Compound  Symmetry  System  Method  Remark  Result
PbIn4P4Se  R3m  -  r2SCAN  doubtful  hole effective mass (harmonic mean over directions) 0.290 m_0
NbAuAl  No. 194  -  HSE12  -  bulk modulus K 176 GPa
ordered Sn0.25Si0.25Ge0.5  No. 6  -  r2SCAN+rVV10  doubtful: it includes the strain energy of another functional's geometry  E_mix (ref. SnGe3 and SnSi3, both R3m) 1.560 meV/atom
AlScO3  No. 11  -  r2SCAN  -  lowest Γ-point phonon frequency excluding acoustic modes (imaginary reported as negative) 186.9 cm^-1; average κL at 300 K 8.492 W/(m·K); average lattice thermal conductivity of the isotopically pure crystal at 300 K 8.495 W/(m·K)
Fr2MoCuI6  No. 225  -  HSE06  not the ground state  E_form -0.9 eV atom⁻¹
Hf2TiS6  No. 164  +1% isotropic strain within the (0001) plane  DD-RSH-CAM  -  calculated Eg (direct) 1.754 eV
SiO2  No. 4  -  PBEsol  -  shortest Si–neighbor distance in the first coordination shell 1.609 Å; longest Si–X distance (X = first-shell neighbor) 1.620 Å
MgHg4STe4  I-4m2  at 1.5 GPa  r2SCAN  without LO-TO splitting  highest-frequency Γ mode without LO–TO splitting 280 cm^-1